compound & case & functional & remark & result \\
\hline
SiH2I adsorbed on Si-terminated NbSi2(10-12) precovered with 16.3 F per nm² & 1.53 nm² cell & RPBE//rev-vdW-DF2 & the same calculation in rev-vdW-DF2 missed its lab check on clean surfaces; the surface itself rearranges; the layer rearranges into a higher form than its reference, and a lower one may exist; an adsorbed state may be short-lived; the layer has a lower arrangement that the search missed; may include a further rebuilding of the surface & formation energy taking SiH$_4$(g), HI(g) and H$_2$(g) as reference states 0.64 eV \\
SiH$_2$I on Si-terminated NiSi$_2$(111) with a preadsorbed PF$_3$ density of 1.7 × 10¹⁴ cm⁻² & 1.15 nm² of surface per periodic cell & optB88-vdW//rev-vdW-DF2 & the same calculation in rev-vdW-DF2 missed its lab check on clean surfaces; an adsorbed state may be short-lived & formation energy taking SiH$_4$(g), HI(g) and H$_2$(g) as reference states -1.79 eV; shift in adsorption energy vs. the clean surface (positive if weaker) -0.17 eV \\
C2 adsorbed on the mixed aluminum/rhodium-terminated (110) face of RhAl already carrying 15.8 aluminum adatoms per square nanometer & 1.01 nm² of surface per periodic cell & optB88-vdW//rev-vdW-DF2 & the same calculation in rev-vdW-DF2 missed its lab check on clean surfaces; the surface itself rearranges & reaction energy of formation from gaseous CH$_4$ and gaseous H$_2$ 4.06 eV; shift in adsorption energy vs. the clean surface (positive if weaker) 0.32 eV \\
ring fragment cyclo[C(CHC)CCHCHCH] adsorbed on the Al-terminated Ni$_2$Al$_3$(10$\bar{1}$1) facet & - & rev-vdW-DF2 & this method missed its lab check & reaction energy of formation from gaseous CH$_4$ and gaseous H$_2$ 7.39 eV \\